1. ordered AgInTe0.5Se1.5 (C2): r2SCAN meta-GGA unit-cell edge length a 13.56 Å, b-axis lattice constant 6.208 Å, unit-cell edge length c 6.278 Å, mass density 5.699 g/cc, ⟨dNN⟩ 2.648 Å, conventional unit cell angle β 116.8 deg
2. alpha-SrSiO3, (100) in-plane biaxial strain of -0.8%: rigid-ion Morse (force field) (remark: without LO-TO splitting) maximum zone-center phonon frequency (no LO-TO splitting) 1017 cm-1
3. MoGeO2 (C2/m), (010) in-plane biaxial strain of -1%: DFT (PBEsol) (remark: doubtful) DOS near EF (about ±0.2 eV) 0.336 states/eV per atom, elastic strain energy 1.953 meV per atom
4. TaNb5C3 (R3): MS0 (remark: doubtful: it includes the strain energy of another functional's geometry) E_f -0.5 eV per atom